Computed values

When cubic LuPd₇ in Fm3̄m, no. 225 is calculated with DFT (r2SCAN), the shear modulus G is 51 GPa and the Young's modulus is 139 GPa. We ran r2SCAN+rVV10 on triclinic CsSe₃S₃ in P1, no. 1 and found that its shear modulus G is 5 GPa and its Young's modulus is 12 GPa. We ran DFT-PBEsol on monoclinic Sc₅Zr₂WN₈ in C2/m, no. 12 and found that its shear modulus G is 178 GPa and its Young's modulus is 432 GPa. When hexagonal TiTaAuN in P6₃mc, no. 186 is calculated with DFT (r2SCAN), the shear modulus G is 77 GPa and the Young's modulus is 207 GPa. When tetragonal Sc₃ZrN₄ in I4/mmm, no. 139 is calculated with DFT (r2SCAN), the shear modulus G is 176 GPa and the Young's modulus is 421 GPa. We ran DFT (r2SCAN) on monoclinic Mg₃Ta₄O₁₂F₂ in P2₁/c, no. 14 and found that its shear modulus G is 87 GPa and its Young's modulus is 221 GPa. We ran r2SCAN+U on calcite-type VBO₃ and found that its shear modulus G is 96 GPa and its Young's modulus is 250 GPa. When SmZrN2 in R-3m is calculated with DFT-PBEsol, the shear modulus G is 141 GPa and the Young's modulus is 347 GPa.